First-principles data

Li5Au2Tl (#139) | r2SCAN meta-GGA | width of hyperbolic range 0.00 eV | mean interband ε2 from 800 to 2500 nm 41
CdBiSb (#2) | r²SCAN+rVV10 | width of hyperbolic range 0.00 eV | mean interband ε2 from 800 to 2500 nm 41
Mg2RhGa8 (#123) | r2SCAN meta-GGA | width of hyperbolic range 0.00 eV | mean interband ε2 from 800 to 2500 nm 74
TiPd8Cu2 (#12) | r2SCAN meta-GGA | width of hyperbolic range 0.00 eV | mean interband ε2 from 800 to 2500 nm 63
Sr2Au7Zn (#115) | r2SCAN meta-GGA | width of hyperbolic range 0.00 eV | mean interband ε2 from 800 to 2500 nm 34
Y2MgPt2 (#127) | r2SCAN meta-GGA | width of hyperbolic range 0.00 eV | mean interband ε2 from 800 to 2500 nm 39
Ag6InSb (#25) | r2SCAN meta-GGA | width of hyperbolic range 0.00 eV | mean interband ε2 from 800 to 2500 nm 35
Bi3In3S8 (R-3m) | r²SCAN+rVV10 | width of hyperbolic range 0.00 eV | mean interband ε2 from 800 to 2500 nm 3.5
Ni8ZnSi2 (#71) | r2SCAN meta-GGA | width of hyperbolic range 0.00 eV | mean interband ε2 from 800 to 2500 nm 54
Ti5Zn2Ga (I4/mmm) | r2SCAN meta-GGA | width of hyperbolic range 0.00 eV | mean interband ε2 from 800 to 2500 nm 39
Mg7In6 (R-3m) | r2SCAN meta-GGA | width of hyperbolic range 0.00 eV | mean interband ε2 from 800 to 2500 nm 76
Zr5Sb3Se (#193) | r2SCAN meta-GGA | width of hyperbolic range 0.00 eV | mean interband ε2 from 800 to 2500 nm 39